Calculated properties

We ran PBEsol + non-self-consistent spin-orbit coupling on rescaled r²SCAN geometries on a suspended (100)-oriented film, 1.1 nm in thickness, of Al2Au in Fm-3m (thickness 7 atomic layers, two Al-terminated surfaces, T = 300 K, I ∥ [001]) (remark: not checked against measurements) and found that its ballistic conductance per width is 10.4 G₀/nm, its ballistic conductance per cross-sectional area is 0.732 ×10¹⁵ S/m², its ratio to the bulk's ballistic conductance per area is 1.11 and its ratio to the bulk's conductivity (at the same constant relaxation time) is 0.809.
When a suspended (110)-oriented film, 2.97 nm in thickness, of AlOs in Pm-3m (conduction along [1-10] at 300 K, 14 atomic planes thick) is calculated with r2SCAN meta-GGA (remark: not checked against measurements), the ballistic conductance per width (Fermi level shifted by -0.2 eV) is 39.2 G₀/nm, the ballistic conductance per width (Fermi level shifted by -0.1 eV) is 38.1 G₀/nm, the ballistic conductance per width (Fermi level shifted by +0.1 eV) is 36.1 G₀/nm and the ballistic conductance per width (Fermi level shifted by +0.2 eV) is 33.9 G₀/nm.
When a suspended (11-20)-oriented film, 0.61 nm in thickness, of Al3Cu2 in P-3m1 (conduction along [1-100] at 300 K, 3 atomic planes thick) is calculated with RPBE on rescaled r²SCAN geometries (remark: not checked against measurements), the ballistic conductance per width (Fermi level shifted by -0.2 eV) is 6.26 G₀/nm, the ballistic conductance per width (Fermi level shifted by -0.1 eV) is 6.01 G₀/nm, the ballistic conductance per width (Fermi level shifted by +0.1 eV) is 5.71 G₀/nm and the ballistic conductance per width (Fermi level shifted by +0.2 eV) is 6.19 G₀/nm.
We ran PBEsol + non-self-consistent spin-orbit coupling on rescaled r²SCAN geometries on a suspended (110)-oriented film, 1.14 nm in thickness, of Si2W in I4/mmm (5 atomic layers thick, top surface covered by an ordered hydrogen overlayer at 5.6 atoms nm⁻², T = 300 K, current ∥ [1-10]) (remark: not checked against measurements) and found that its ballistic conductance per width (Fermi level shifted by -0.2 eV) is 7.29 G₀/nm, its ballistic conductance per width (Fermi level shifted by -0.1 eV) is 6.50 G₀/nm, its ballistic conductance per width (Fermi level shifted by +0.1 eV) is 6.35 G₀/nm and its ballistic conductance per width (Fermi level shifted by +0.2 eV) is 6.01 G₀/nm.
When a suspended (111)-oriented film, 1.1 nm in thickness, of OsSi in Pm-3m (thickness 13 atomic layers, two Si-terminated surfaces, T = 300 K, I ∥ [1-21]) is calculated with PBEsol on rescaled r²SCAN geometries (remark: not checked against measurements), the ballistic conductance per width (Fermi level shifted by -0.2 eV) is 8.99 G₀/nm, the ballistic conductance per width (Fermi level shifted by -0.1 eV) is 9.66 G₀/nm, the ballistic conductance per width (Fermi level shifted by +0.1 eV) is 7.34 G₀/nm and the ballistic conductance per width (Fermi level shifted by +0.2 eV) is 6.32 G₀/nm.
When a suspended (010)-oriented film, 0.77 nm in thickness, of RhSi in Pnma (conduction along [100] at 300 K, 5 atomic planes thick) is calculated with PBEsol on rescaled r²SCAN geometries (remark: not checked against measurements; functionals differ widely on its moments), the ballistic conductance per width (Fermi level shifted by -0.2 eV) is 3.42 G₀/nm, the ballistic conductance per width (Fermi level shifted by -0.1 eV) is 4.15 G₀/nm, the ballistic conductance per width (Fermi level shifted by +0.1 eV) is 2.97 G₀/nm and the ballistic conductance per width (Fermi level shifted by +0.2 eV) is 3.04 G₀/nm.
When a suspended (110)-oriented film, 5.06 nm in thickness, of AlNi in Pm-3m (conduction along [001] at 300 K, 25 atomic planes thick) is calculated with PBEsol on rescaled r²SCAN geometries (remark: not checked against measurements), the ballistic conductance per width (Fermi level shifted by -0.2 eV) is 62.0 G₀/nm, the ballistic conductance per width (Fermi level shifted by -0.1 eV) is 61.5 G₀/nm, the ballistic conductance per width (Fermi level shifted by +0.1 eV) is 59.3 G₀/nm and the ballistic conductance per width (Fermi level shifted by +0.2 eV) is 56.9 G₀/nm.
When a suspended (0001)-oriented film, 1.16 nm in thickness, of Al3Ir in P63/mmc (conduction along [11-20] at 300 K, slab of 9 atomic layers cleaved to leave Al 1.32 Å above the underlying Al/Ir plane on each face) is calculated with RPBE on rescaled r²SCAN geometries (remark: not checked against measurements), the ballistic conductance per width is 5.92 G₀/nm, the ballistic conductance per cross-sectional area is 0.391 ×10¹⁵ S/m², the ratio to the bulk's ballistic conductance per area is 1.51, the ratio to the bulk's conductivity (at the same constant relaxation time) is 1.75 and the share of the ballistic conductance in the majority spin channel is 67 %.
When a suspended (100)-oriented film, 1.1 nm in thickness, of Al2Cu in I4/mcm (11-layer slab, Al-terminated on both sides, outermost Al–Al interlayer spacing 1.09 Å before relaxation, ordered F adlayer on the top surface at 3.5 atoms/nm², transport along [001] at 300 K) is calculated with r2SCAN meta-GGA (remark: not checked against measurements; partly reconstructed from the ideal cut), the ballistic conductance per width (Fermi level shifted by -0.2 eV) is 12.4 G₀/nm, the ballistic conductance per width (Fermi level shifted by -0.1 eV) is 12.4 G₀/nm, the ballistic conductance per width (Fermi level shifted by +0.1 eV) is 10.9 G₀/nm and the ballistic conductance per width (Fermi level shifted by +0.2 eV) is 10.5 G₀/nm.